Relaxed structures from a DFT study of Hf on Mo's site beside an adatom of H in free-standing monolayer 2H-MoSe2

They can include metastable forms and reference structures, such as a clean host or a free molecule. Learned potentials proposed many of the starting structures, and made any amorphous part.

A slab (HHfMo35Se72, net moment 1 μB), relaxed in HSE06:
109
Lattice="19.6876 0 0 -9.8438 17.05 0 0 0 19" pbc="T T F"
Se -8.09 16.037 7.145
Se 3.296 1.895 7.223
Se 6.571 1.893 7.219
Se 9.841 1.894 7.22
Se 13.115 1.894 7.229
Se 16.403 1.901 7.248
Se -0.002 2.016 7.185
Se 4.926 4.741 7.218
Se 8.203 4.735 7.218
Se 11.479 4.735 7.222
Se 14.756 4.743 7.219
Se -1.653 4.795 7.203
Se 1.656 4.769 7.215
Se -3.285 7.592 7.218
Se 0.003 7.594 7.215
Se 3.283 7.588 7.212
Se 6.562 7.574 7.22
Se 9.841 7.573 7.22
Se 13.123 7.577 7.219
Se -4.914 10.414 7.217
Se -1.637 10.423 7.216
Se 1.639 10.421 7.218
Se 4.912 10.406 7.218
Se 8.198 10.409 7.231
Se 11.488 10.406 7.225
Se -6.544 13.234 7.227
Se 6.54 13.223 7.222
Se 9.853 13.236 7.237
Se -3.272 13.255 7.218
Se 0.001 13.258 7.218
Se 3.274 13.253 7.23
Se -4.886 16.096 7.219
Se -1.632 16.096 7.216
Se 1.625 16.099 7.224
Se 4.858 16.084 7.207
Se 8.124 16.061 7.284
Hf 0.144 0.014 8.863
Mo 3.339 0.002 8.872
Mo 9.838 0 8.873
Mo 4.932 2.845 8.868
Mo 8.206 2.843 8.87
Mo 11.476 2.84 8.874
Mo -1.647 2.946 8.871
Mo 1.68 2.889 8.868
Mo 14.75 2.857 8.877
Mo -3.292 5.703 8.87
Mo -0.004 5.708 8.868
Mo 3.29 5.708 8.867
Mo 6.564 5.682 8.869
Mo 9.84 5.681 8.87
Mo 13.121 5.686 8.871
Mo -4.923 8.527 8.87
Mo -1.639 8.534 8.869
Mo 1.643 8.531 8.869
Mo 4.917 8.521 8.871
Mo 8.201 8.514 8.873
Mo 11.483 8.514 8.872
Mo -6.547 11.343 8.874
Mo 6.536 11.34 8.88
Mo 9.85 11.346 8.881
Mo -3.275 11.362 8.87
Mo 0.001 11.367 8.87
Mo 3.277 11.355 8.874
Mo 8.174 14.088 8.895
Mo -4.903 14.198 8.872
Mo -1.633 14.204 8.871
Mo 1.631 14.204 8.875
Mo 4.908 14.203 8.882
Mo 11.507 14.159 8.881
Mo -3.256 17.045 8.87
Mo 3.256 17.042 8.883
Mo 6.411 17.032 8.888
Se 8.132 16.052 10.422
Se 3.297 1.898 10.515
Se 6.57 1.895 10.519
Se 9.836 1.895 10.524
Se 13.11 1.902 10.527
Se 16.403 1.921 10.508
Se 4.925 4.741 10.518
Se 8.201 4.735 10.521
Se 11.478 4.738 10.521
Se -1.65 4.799 10.536
Se 1.657 4.77 10.519
Se 14.756 4.751 10.526
Se -3.284 7.593 10.521
Se 0.003 7.593 10.521
Se 3.281 7.585 10.525
Se 6.559 7.57 10.521
Se 9.842 7.57 10.523
Se 13.124 7.577 10.522
Se -4.911 10.412 10.526
Se -1.637 10.421 10.523
Se 1.635 10.417 10.524
Se 4.904 10.397 10.531
Se 8.197 10.399 10.525
Se 11.494 10.399 10.526
Se -6.536 13.232 10.524
Se 3.265 13.247 10.525
Se 6.524 13.205 10.547
Se 9.87 13.222 10.534
Se -3.27 13.254 10.524
Se -0.003 13.255 10.526
Se -4.884 16.098 10.523
Se -1.635 16.096 10.526
Se 1.614 16.097 10.529
Se 0.002 2.02 10.551
Se -8.086 16.044 10.601
Se 4.843 16.08 10.564
H 7.832 15.904 11.855

A slab (HHfMo35Se72, charge +2, net moment 1 μB), relaxed in HSE06:
109
Lattice="19.6876 0 0 -9.8438 17.05 0 0 0 19" pbc="T T F"
Se 3.287 1.892 7.725
Se 6.571 1.899 7.697
Se 9.845 1.897 7.678
Se 13.116 1.897 7.679
Se 16.406 1.895 7.703
Se 0.006 2.006 7.672
Se 4.933 4.741 7.689
Se 8.208 4.736 7.685
Se 11.483 4.737 7.681
Se 14.759 4.742 7.68
Se -1.652 4.788 7.665
Se 1.657 4.785 7.672
Se -3.288 7.59 7.682
Se 0 7.593 7.687
Se 3.287 7.588 7.684
Se 6.566 7.576 7.679
Se 9.846 7.574 7.685
Se 13.123 7.576 7.679
Se -4.92 10.413 7.691
Se -1.643 10.425 7.684
Se 1.635 10.423 7.68
Se 4.916 10.41 7.684
Se 8.204 10.407 7.689
Se 11.484 10.411 7.697
Se -6.536 13.23 7.696
Se 6.528 13.222 7.672
Se -3.284 13.262 7.708
Se -0.006 13.26 7.684
Se 3.268 13.253 7.686
Se 9.849 13.256 7.725
Se -8.087 16.036 7.717
Se 8.109 16.042 7.673
Se -4.881 16.096 7.696
Se -1.633 16.103 7.691
Se 1.627 16.102 7.681
Se 4.871 16.087 7.665
Mo 9.845 0.009 9.338
Mo 8.216 2.842 9.34
Mo 11.481 2.841 9.334
Mo 14.753 2.848 9.334
Mo -1.667 2.944 9.339
Mo -3.287 5.698 9.335
Mo 0.002 5.694 9.339
Mo 3.29 5.697 9.341
Mo 6.568 5.691 9.339
Mo 9.846 5.682 9.336
Mo 13.124 5.687 9.334
Mo -1.646 8.534 9.337
Mo 1.644 8.536 9.336
Mo 4.929 8.521 9.337
Mo 8.2 8.516 9.339
Mo 11.49 8.515 9.341
Mo 14.759 8.519 9.338
Mo -3.279 11.358 9.346
Mo -0.002 11.368 9.338
Mo 3.273 11.358 9.336
Mo 6.555 11.352 9.341
Mo -1.632 14.21 9.346
Mo 1.63 14.208 9.337
Mo 4.912 14.201 9.338
Hf -9.83 17.047 9.334
Mo 3.265 17.048 9.334
Mo 6.464 17.02 9.339
Mo 6.582 0 9.354
Mo 1.674 2.944 9.352
Mo 4.933 2.854 9.353
Mo 9.837 11.349 9.353
Mo -6.554 11.35 9.355
Mo -8.143 14.109 9.388
Mo 8.132 14.132 9.351
Mo -4.924 14.21 9.369
Mo -6.446 17.048 9.389
Se 3.294 1.926 11.007
Se 6.584 1.908 11
Se 9.852 1.899 10.995
Se 13.116 1.898 10.988
Se 16.4 1.899 10.972
Se 0.001 2.034 11.024
Se 8.212 4.74 10.99
Se 11.485 4.736 10.987
Se 14.758 4.741 10.987
Se -1.657 4.793 11.01
Se 1.656 4.799 11.016
Se 4.936 4.756 10.998
Se -3.287 7.587 10.991
Se 0 7.595 10.987
Se 3.286 7.592 10.991
Se 6.565 7.577 10.996
Se 9.845 7.569 10.991
Se 13.125 7.569 10.995
Se -4.91 10.397 11
Se -1.636 10.419 10.997
Se 1.637 10.422 10.994
Se 4.912 10.408 10.991
Se 8.193 10.397 10.999
Se 11.482 10.395 11.001
Se -6.513 13.189 11.047
Se 6.515 13.217 11.014
Se 9.823 13.235 11.006
Se -3.263 13.251 11.001
Se 0.003 13.257 10.996
Se 3.266 13.253 10.987
Se 8.083 16.034 11.02
Se -4.833 16.096 11.047
Se -1.615 16.104 11
Se 1.631 16.103 10.99
Se 4.864 16.089 11.008
Se -7.939 15.954 11.178
H -9.268 16.743 11.335

A slab (HHfMo35Se72, charge -1), relaxed in r2SCAN+rVV10:
109
Lattice="19.822 0 0 -9.911 17.1663 0 0 0 19" pbc="T T F"
Se 3.305 1.904 7.748
Se 6.61 1.905 7.727
Se 9.912 1.905 7.717
Se 13.214 1.905 7.715
Se 16.523 1.905 7.729
Se 0.005 1.992 7.685
Se -1.657 4.793 7.714
Se 1.663 4.791 7.723
Se 4.958 4.767 7.726
Se 8.261 4.767 7.719
Se 11.564 4.767 7.715
Se 14.868 4.769 7.715
Se -3.302 7.639 7.713
Se 0.001 7.639 7.716
Se 3.305 7.637 7.717
Se 6.608 7.628 7.72
Se 9.912 7.628 7.719
Se 13.217 7.629 7.717
Se -4.949 10.487 7.718
Se -1.651 10.494 7.716
Se 1.649 10.492 7.715
Se 4.949 10.485 7.716
Se 8.261 10.488 7.725
Se 11.566 10.488 7.726
Se -6.597 13.336 7.734
Se -0.003 13.349 7.716
Se 3.296 13.345 7.715
Se 6.593 13.33 7.722
Se -3.304 13.352 7.727
Se 9.914 13.351 7.747
Se -8.176 16.163 7.713
Se -4.939 16.212 7.735
Se -1.647 16.208 7.718
Se 1.644 16.207 7.712
Se 4.932 16.205 7.714
Se 8.189 16.166 7.684
Hf -0.001 0 9.369
Mo 3.355 0.003 9.41
Mo -1.667 2.906 9.377
Mo 1.676 2.903 9.389
Mo 4.965 2.864 9.389
Mo 8.265 2.86 9.377
Mo 11.563 2.859 9.371
Mo 14.863 2.863 9.372
Mo -3.307 5.741 9.372
Mo 0 5.742 9.376
Mo 3.31 5.742 9.379
Mo 6.611 5.723 9.377
Mo 9.914 5.72 9.374
Mo 13.216 5.722 9.371
Mo -4.951 8.583 9.374
Mo -1.651 8.591 9.373
Mo 1.652 8.59 9.375
Mo 4.953 8.584 9.376
Mo 8.26 8.578 9.377
Mo 11.565 8.577 9.376
Mo -6.591 11.425 9.384
Mo -3.299 11.44 9.378
Mo -0.001 11.444 9.374
Mo 3.298 11.44 9.374
Mo 6.593 11.428 9.378
Mo 9.913 11.434 9.388
Mo -4.945 14.299 9.391
Mo -1.646 14.302 9.378
Mo 1.645 14.301 9.373
Mo 4.939 14.295 9.375
Mo 8.234 14.263 9.388
Mo 11.586 14.255 9.409
Mo -3.281 17.162 9.385
Mo 0.002 17.162 9.374
Mo 3.286 17.16 9.371
Mo 6.562 17.157 9.376
Se 3.314 1.928 11.05
Se 6.622 1.909 11.04
Se 9.917 1.906 11.03
Se 13.213 1.905 11.027
Se 16.515 1.909 11.024
Se -1.662 4.799 11.035
Se 1.661 4.803 11.039
Se 4.961 4.778 11.037
Se 8.264 4.769 11.032
Se 11.566 4.766 11.028
Se 14.867 4.77 11.027
Se -3.302 7.637 11.032
Se 0 7.642 11.033
Se 3.304 7.641 11.036
Se 6.607 7.629 11.032
Se 9.913 7.624 11.032
Se 13.218 7.625 11.03
Se -4.942 10.477 11.039
Se -1.647 10.491 11.034
Se 1.649 10.492 11.033
Se 4.945 10.484 11.036
Se 8.253 10.48 11.036
Se 11.568 10.476 11.038
Se -3.291 13.344 11.04
Se 0.002 13.347 11.033
Se 3.293 13.345 11.032
Se 6.581 13.325 11.039
Se 9.897 13.331 11.049
Se -1.634 16.207 11.038
Se 1.646 16.207 11.032
Se 4.924 16.206 11.034
Se -0.003 2.021 11.076
Se -6.578 13.306 11.056
Se -4.904 16.209 11.057
Se 8.158 16.156 11.079
Se -8.076 16.103 11.17
H -9.497 16.869 11.316

A slab (HHfMo35Se72, charge -1), relaxed in r2SCAN+rVV10:
109
Lattice="19.822 0 0 -9.911 17.1663 0 0 0 19" pbc="T T F"
Se 3.303 1.906 7.215
Se 6.609 1.904 7.203
Se 9.909 1.905 7.205
Se 13.209 1.904 7.215
Se 16.511 1.916 7.223
Se 0.002 2.012 7.155
Se -1.661 4.797 7.208
Se 1.66 4.802 7.198
Se 4.954 4.77 7.203
Se 8.257 4.766 7.204
Se 11.56 4.766 7.207
Se 14.862 4.771 7.211
Se -3.305 7.638 7.202
Se -0.001 7.642 7.201
Se 3.302 7.64 7.199
Se 6.605 7.627 7.205
Se 9.909 7.627 7.207
Se 13.214 7.628 7.207
Se -4.947 10.484 7.202
Se -1.649 10.491 7.201
Se 1.649 10.492 7.2
Se 4.946 10.482 7.203
Se 8.254 10.485 7.215
Se 11.565 10.484 7.211
Se -6.587 13.328 7.208
Se -3.293 13.343 7.201
Se 0.001 13.347 7.2
Se 3.295 13.346 7.208
Se 6.584 13.322 7.203
Se 9.916 13.339 7.222
Se -8.167 16.16 7.155
Se -4.922 16.202 7.198
Se -1.643 16.205 7.199
Se 1.641 16.208 7.204
Se 4.919 16.206 7.202
Se 8.198 16.177 7.24
Hf 0.087 0.05 8.853
Mo 16.417 0.013 8.879
Mo -1.674 2.908 8.87
Mo 1.67 2.918 8.861
Mo 4.961 2.864 8.859
Mo 8.259 2.858 8.86
Mo 11.555 2.86 8.865
Mo 14.857 2.868 8.872
Mo -3.31 5.744 8.865
Mo 0.002 5.745 8.862
Mo 3.308 5.744 8.859
Mo 6.606 5.721 8.86
Mo 9.908 5.719 8.862
Mo 13.21 5.723 8.864
Mo -4.952 8.584 8.863
Mo -1.651 8.591 8.861
Mo 1.651 8.591 8.86
Mo 4.95 8.582 8.862
Mo 8.255 8.575 8.865
Mo 11.562 8.576 8.864
Mo -6.59 11.426 8.865
Mo -3.296 11.439 8.861
Mo 0.001 11.444 8.86
Mo 3.296 11.437 8.863
Mo 6.584 11.425 8.87
Mo 9.913 11.431 8.871
Mo 8.221 14.21 8.879
Mo -8.23 14.259 8.87
Mo -4.934 14.295 8.862
Mo -1.644 14.299 8.86
Mo 1.642 14.301 8.863
Mo 4.941 14.296 8.867
Mo -6.548 17.152 8.861
Mo -3.282 17.157 8.859
Mo -0.003 17.161 8.862
Mo 3.277 17.154 8.87
Se 8.197 16.176 10.434
Se 3.306 1.908 10.505
Se 6.608 1.904 10.515
Se 9.904 1.904 10.519
Se 13.201 1.907 10.523
Se 16.51 1.932 10.525
Se -1.658 4.804 10.523
Se 1.663 4.803 10.522
Se 4.954 4.77 10.515
Se 8.255 4.765 10.517
Se 11.558 4.768 10.52
Se 14.861 4.779 10.522
Se -3.303 7.641 10.523
Se 0 7.643 10.52
Se 3.301 7.638 10.521
Se 6.602 7.624 10.519
Se 9.909 7.624 10.52
Se 13.215 7.629 10.52
Se -4.943 10.484 10.523
Se -1.648 10.492 10.519
Se 1.646 10.49 10.52
Se 4.938 10.475 10.526
Se 8.253 10.477 10.523
Se 11.571 10.479 10.522
Se -6.58 13.327 10.523
Se -3.291 13.344 10.52
Se -0.002 13.345 10.521
Se 3.289 13.342 10.52
Se 6.57 13.309 10.539
Se 9.928 13.33 10.526
Se -4.919 16.204 10.523
Se -1.645 16.205 10.521
Se 1.63 16.204 10.525
Se 4.9 16.2 10.54
Se 0.009 2.016 10.567
Se -8.16 16.165 10.567
H 7.821 15.958 11.845

A slab (HHfMo35Se72, charge -1), relaxed in r2SCAN+rVV10:
109
Lattice="19.822 0 0 -9.911 17.1663 0 0 0 19" pbc="T T F"
Se 6.607 1.904 7.745
Se -0.006 1.996 7.728
Se 1.659 4.796 7.746
Se 4.953 4.77 7.745
Se 8.257 4.766 7.745
Se -3.302 7.636 7.746
Se 0.002 7.641 7.744
Se 3.305 7.641 7.743
Se 6.605 7.629 7.748
Se 9.908 7.627 7.748
Se 13.216 7.625 7.748
Se -4.948 10.485 7.742
Se -1.646 10.492 7.742
Se 1.654 10.494 7.746
Se -3.294 13.346 7.743
Se 0.006 13.349 7.748
Se -8.197 16.168 7.723
Se -4.934 16.204 7.743
Se -1.644 16.206 7.741
Se 3.298 1.905 7.76
Se 9.913 1.905 7.75
Se 13.219 1.901 7.771
Se 16.528 1.884 7.819
Se -1.658 4.795 7.756
Se 11.563 4.763 7.752
Se 14.87 4.759 7.764
Se 4.953 10.489 7.757
Se 8.251 10.49 7.762
Se 11.563 10.487 7.752
Se -6.594 13.333 7.752
Se 3.304 13.347 7.766
Se 6.595 13.339 7.784
Se 9.903 13.353 7.787
Se 1.651 16.209 7.759
Se 4.944 16.208 7.807
Se 8.182 16.168 7.786
Hf 0.021 0.021 9.433
Mo -1.659 2.921 9.432
Mo 1.673 2.914 9.414
Mo 4.959 2.863 9.402
Mo 8.258 2.859 9.401
Mo 11.559 2.859 9.414
Mo 14.857 2.863 9.436
Mo -3.305 5.745 9.413
Mo 0.004 5.748 9.409
Mo 3.308 5.744 9.403
Mo 6.606 5.721 9.401
Mo 9.908 5.719 9.403
Mo 13.212 5.722 9.408
Mo -4.951 8.584 9.403
Mo -1.649 8.592 9.403
Mo 1.653 8.591 9.404
Mo 4.952 8.583 9.408
Mo 8.256 8.576 9.408
Mo 11.564 8.576 9.403
Mo -6.59 11.428 9.406
Mo -3.295 11.44 9.401
Mo 0.002 11.443 9.404
Mo 3.297 11.435 9.415
Mo 6.591 11.428 9.429
Mo 9.912 11.426 9.418
Mo -8.229 14.261 9.422
Mo -4.937 14.294 9.404
Mo -1.645 14.3 9.402
Mo 1.645 14.298 9.416
Mo 4.937 14.283 9.446
Mo -6.557 17.158 9.409
Mo -3.286 17.157 9.4
Mo -0.006 17.162 9.407
Mo 3.273 17.164 9.436
Mo 8.23 14.246 9.462
Mo 6.563 17.143 9.496
Se 3.309 1.908 11.055
Se 6.607 1.904 11.056
Se 9.9 1.906 11.063
Se 13.196 1.915 11.087
Se 0.015 2.018 11.126
Se 16.524 1.965 11.091
Se -1.652 4.819 11.079
Se 1.666 4.805 11.069
Se 4.955 4.77 11.057
Se 8.255 4.765 11.058
Se 11.557 4.771 11.064
Se 14.862 4.787 11.072
Se -3.302 7.647 11.066
Se 0.002 7.647 11.064
Se 3.303 7.637 11.065
Se 6.605 7.622 11.062
Se 9.911 7.623 11.06
Se 13.216 7.63 11.06
Se -4.943 10.485 11.063
Se -1.649 10.493 11.061
Se 1.643 10.486 11.067
Se 4.941 10.472 11.077
Se 8.259 10.471 11.074
Se 11.575 10.476 11.064
Se -6.577 13.325 11.07
Se -3.293 13.344 11.061
Se -0.007 13.344 11.066
Se 3.276 13.326 11.085
Se 6.581 13.307 11.111
Se 9.938 13.312 11.082
Se -8.16 16.165 11.12
Se -4.923 16.204 11.064
Se -1.652 16.205 11.063
Se 1.616 16.204 11.079
Se 4.841 16.167 11.121
Se 8.366 16.092 11.239
H 6.857 16.704 11.277

A slab (HHfMo35Se72, charge -1), relaxed in HSE06:
109
Lattice="19.6876 0 0 -9.8438 17.05 0 0 0 19" pbc="T T F"
Se 3.281 1.892 7.747
Se 6.564 1.893 7.721
Se 9.843 1.893 7.71
Se 13.124 1.892 7.709
Se 16.411 1.892 7.725
Se 0.005 1.988 7.677
Se 4.923 4.736 7.719
Se 8.204 4.735 7.711
Se 11.485 4.735 7.707
Se 14.767 4.738 7.708
Se -1.647 4.762 7.709
Se 1.651 4.76 7.718
Se -3.281 7.588 7.705
Se -0.001 7.588 7.709
Se 3.281 7.587 7.709
Se 6.562 7.578 7.712
Se 9.844 7.577 7.711
Se 13.126 7.578 7.71
Se -4.917 10.417 7.712
Se -1.643 10.425 7.709
Se 1.636 10.422 7.708
Se 4.914 10.415 7.709
Se 8.203 10.418 7.719
Se 11.486 10.418 7.721
Se -6.556 13.246 7.732
Se 6.546 13.239 7.718
Se -3.286 13.263 7.723
Se -0.006 13.26 7.709
Se 3.272 13.256 7.709
Se 9.845 13.262 7.748
Se -8.115 16.05 7.708
Se -4.907 16.104 7.733
Se -1.638 16.099 7.712
Se 1.631 16.097 7.705
Se 4.896 16.094 7.709
Se 8.124 16.051 7.677
Mo 3.335 0.006 9.403
Hf 19.684 0.001 9.361
Mo 4.932 2.847 9.377
Mo 8.208 2.843 9.362
Mo 11.484 2.841 9.357
Mo 14.76 2.844 9.359
Mo -1.66 2.89 9.366
Mo 1.667 2.889 9.378
Mo -3.286 5.704 9.358
Mo -0.001 5.705 9.363
Mo 3.287 5.706 9.366
Mo 6.566 5.686 9.362
Mo 9.846 5.682 9.358
Mo 13.125 5.683 9.357
Mo -4.918 8.525 9.36
Mo -1.642 8.534 9.359
Mo 1.639 8.534 9.36
Mo 4.918 8.527 9.361
Mo 8.203 8.52 9.362
Mo 11.486 8.519 9.362
Mo -6.548 11.346 9.373
Mo 6.545 11.349 9.366
Mo -3.278 11.364 9.365
Mo -0.003 11.368 9.36
Mo 3.273 11.363 9.36
Mo 9.844 11.355 9.377
Mo -4.914 14.203 9.382
Mo -1.637 14.206 9.366
Mo 1.632 14.204 9.359
Mo 4.903 14.197 9.364
Mo 8.174 14.161 9.379
Mo 11.507 14.156 9.402
Mo -3.258 17.047 9.373
Mo 0.001 17.046 9.36
Mo 3.26 17.043 9.358
Mo 6.511 17.042 9.366
Se 3.292 1.921 11.03
Se 6.578 1.899 11.019
Se 9.849 1.894 11.008
Se 13.121 1.893 11.006
Se 16.401 1.898 11.003
Se 4.928 4.749 11.016
Se 8.208 4.738 11.01
Se 11.487 4.734 11.006
Se 14.765 4.739 11.006
Se -1.653 4.77 11.015
Se 1.65 4.776 11.02
Se -3.281 7.586 11.011
Se -0.002 7.592 11.012
Se 3.28 7.592 11.015
Se 6.561 7.578 11.011
Se 9.844 7.572 11.01
Se 13.128 7.573 11.008
Se -4.909 10.405 11.019
Se -1.638 10.42 11.013
Se 1.635 10.422 11.012
Se 4.908 10.413 11.015
Se 8.194 10.407 11.016
Se 11.488 10.403 11.019
Se -6.533 13.211 11.04
Se 6.532 13.232 11.021
Se 9.827 13.238 11.031
Se -3.269 13.253 11.021
Se 0 13.257 11.013
Se 3.267 13.255 11.012
Se -4.866 16.101 11.04
Se -1.622 16.098 11.019
Se 1.633 16.097 11.012
Se 4.885 16.096 11.015
Se -0.004 2.018 11.065
Se 8.092 16.043 11.066
Se -8.006 15.987 11.165
H -9.389 16.765 11.323

A slab (HHfMo35Se72, charge -1), relaxed in HSE06:
109
Lattice="19.6876 0 0 -9.8438 17.05 0 0 0 19" pbc="T T F"
Se 3.281 1.894 7.226
Se 6.566 1.893 7.212
Se 9.843 1.894 7.215
Se 13.119 1.893 7.225
Se 16.398 1.905 7.235
Se 0.001 2.011 7.159
Se 4.922 4.74 7.212
Se 8.202 4.735 7.214
Se 11.482 4.735 7.217
Se 14.761 4.742 7.221
Se -1.651 4.767 7.217
Se 1.65 4.772 7.207
Se -3.282 7.588 7.212
Se 0 7.591 7.211
Se 3.281 7.589 7.209
Se 6.561 7.577 7.215
Se 9.842 7.576 7.217
Se 13.125 7.578 7.217
Se -4.913 10.413 7.212
Se -1.637 10.421 7.211
Se 1.639 10.422 7.211
Se 4.913 10.411 7.213
Se 8.199 10.414 7.226
Se 11.487 10.412 7.221
Se -6.54 13.236 7.218
Se 6.54 13.231 7.214
Se 9.849 13.248 7.234
Se -3.27 13.254 7.211
Se 0.002 13.258 7.211
Se 3.275 13.257 7.22
Se -8.101 16.045 7.159
Se -4.885 16.093 7.207
Se -1.63 16.096 7.209
Se 1.63 16.099 7.214
Se 4.885 16.098 7.214
Se 8.133 16.062 7.245
Hf 0.088 0.05 8.854
Mo 16.302 0.015 8.884
Mo 4.929 2.845 8.861
Mo 8.204 2.841 8.862
Mo 11.477 2.842 8.868
Mo -1.666 2.893 8.873
Mo 1.662 2.903 8.863
Mo 14.756 2.852 8.875
Mo -3.288 5.708 8.868
Mo 0.003 5.709 8.864
Mo 3.287 5.707 8.861
Mo 6.562 5.684 8.862
Mo 9.841 5.682 8.865
Mo 13.12 5.686 8.867
Mo -4.918 8.527 8.865
Mo -1.64 8.534 8.863
Mo 1.64 8.534 8.863
Mo 4.917 8.524 8.864
Mo 8.2 8.518 8.868
Mo 11.484 8.519 8.867
Mo -6.544 11.348 8.867
Mo 6.539 11.347 8.874
Mo -3.273 11.363 8.863
Mo 0.002 11.367 8.863
Mo 3.275 11.36 8.866
Mo 9.847 11.353 8.875
Mo 8.165 14.11 8.884
Mo -8.172 14.16 8.872
Mo -4.899 14.198 8.864
Mo -1.632 14.203 8.862
Mo 1.632 14.206 8.866
Mo 4.908 14.2 8.872
Mo -6.498 17.037 8.863
Mo -3.257 17.042 8.861
Mo -0.002 17.046 8.864
Mo 3.253 17.039 8.874
Se 8.135 16.063 10.435
Se 3.284 1.896 10.498
Se 6.565 1.892 10.51
Se 9.838 1.893 10.514
Se 13.11 1.897 10.519
Se 16.398 1.924 10.52
Se 4.922 4.739 10.51
Se 8.2 4.734 10.512
Se 11.48 4.737 10.516
Se -1.647 4.775 10.519
Se 1.653 4.773 10.517
Se 14.76 4.75 10.518
Se -3.28 7.592 10.519
Se 0.001 7.592 10.516
Se 3.279 7.587 10.516
Se 6.558 7.573 10.514
Se 9.842 7.573 10.516
Se 13.126 7.578 10.515
Se -4.909 10.413 10.519
Se -1.636 10.422 10.515
Se 1.636 10.42 10.516
Se 4.905 10.403 10.522
Se 8.198 10.405 10.519
Se 11.494 10.407 10.518
Se -6.533 13.236 10.518
Se 6.524 13.215 10.537
Se 9.865 13.238 10.52
Se -3.268 13.254 10.515
Se -0.002 13.256 10.516
Se 3.267 13.252 10.517
Se -4.883 16.095 10.518
Se -1.633 16.096 10.516
Se 1.618 16.096 10.522
Se 4.863 16.091 10.538
Se 0.01 2.014 10.568
Se -8.094 16.051 10.567
H 7.759 15.846 11.841

A slab (HHfMo35Se72, charge -2, net moment 1 μB), relaxed in r2SCAN+rVV10:
109
Lattice="19.822 0 0 -9.911 17.1663 0 0 0 19" pbc="T T F"
Se 9.904 1.903 7.239
Se 13.211 1.906 7.232
Se 16.52 1.949 7.211
Se 0.004 1.965 7.248
Se 8.253 4.768 7.249
Se 11.561 4.773 7.239
Se 14.867 4.788 7.236
Se -3.299 7.644 7.245
Se 13.216 7.637 7.247
Se -1.647 10.494 7.25
Se -0.001 13.343 7.246
Se -1.652 16.202 7.243
Se 1.628 16.197 7.228
Se 4.899 16.18 7.198
Se 3.293 1.901 7.281
Se 6.6 1.902 7.254
Se -1.649 4.795 7.252
Se 1.657 4.791 7.259
Se 4.949 4.768 7.26
Se 0.004 7.643 7.254
Se 3.303 7.64 7.257
Se 6.603 7.631 7.259
Se 9.908 7.633 7.253
Se -4.948 10.492 7.251
Se 1.653 10.493 7.255
Se 4.953 10.492 7.264
Se 8.255 10.493 7.269
Se 11.564 10.495 7.261
Se -6.598 13.339 7.267
Se -3.299 13.346 7.253
Se 3.303 13.34 7.258
Se 6.615 13.339 7.288
Se 9.901 13.363 7.309
Se -8.205 16.177 7.264
Se -4.938 16.202 7.257
Se 8.196 16.168 7.287
Mo 16.406 0.039 8.817
Mo -1.672 2.907 8.914
Mo 1.667 2.913 8.929
Mo 4.958 2.862 8.917
Mo 8.259 2.857 8.901
Mo 11.559 2.86 8.888
Mo 14.866 2.877 8.882
Mo -3.307 5.747 8.901
Mo 0.002 5.748 8.914
Mo 3.305 5.743 8.916
Mo 6.606 5.722 8.91
Mo 9.911 5.72 8.901
Mo 13.214 5.727 8.896
Mo -4.949 8.587 8.905
Mo -1.65 8.594 8.909
Mo 1.651 8.594 8.915
Mo 4.951 8.585 8.917
Mo 8.257 8.578 8.916
Mo 11.566 8.58 8.908
Mo -6.588 11.431 8.918
Mo -3.295 11.44 8.91
Mo 0.001 11.444 8.91
Mo 3.296 11.44 8.918
Mo 6.594 11.43 8.934
Mo 9.914 11.426 8.927
Mo -8.224 14.26 8.947
Mo -4.936 14.293 8.92
Mo -1.645 14.298 8.906
Mo 1.643 14.301 8.902
Mo 4.946 14.295 8.917
Mo 3.272 17.147 8.877
Mo -6.55 17.155 8.931
Mo -3.285 17.154 8.909
Mo -0.003 17.158 8.895
Hf -0.001 0.002 8.986
Mo 8.235 14.26 8.988
Se 9.916 1.904 10.549
Se 13.216 1.901 10.529
Se 16.515 1.898 10.533
Se 11.566 4.762 10.55
Se 14.865 4.769 10.55
Se 4.935 16.228 10.538
Se 3.305 1.91 10.572
Se 6.614 1.903 10.563
Se -0.003 2.017 10.638
Se -1.664 4.8 10.568
Se 1.657 4.805 10.581
Se 4.955 4.771 10.569
Se 8.262 4.763 10.558
Se -3.303 7.638 10.565
Se -0.003 7.645 10.572
Se 3.301 7.64 10.575
Se 6.606 7.624 10.57
Se 9.915 7.621 10.562
Se 13.22 7.625 10.558
Se -4.941 10.482 10.57
Se -1.647 10.493 10.569
Se 1.645 10.495 10.575
Se 4.94 10.481 10.582
Se 8.257 10.475 10.582
Se 11.576 10.475 10.573
Se -6.573 13.322 10.589
Se -3.286 13.343 10.57
Se 6.565 13.32 10.606
Se 9.93 13.312 10.592
Se 0.002 13.35 10.565
Se 3.29 13.354 10.569
Se -8.153 16.167 10.643
Se -4.914 16.202 10.581
Se -1.638 16.206 10.563
Se 1.645 16.211 10.554
Se 8.265 16.105 10.852
H 9.277 15.483 11.802
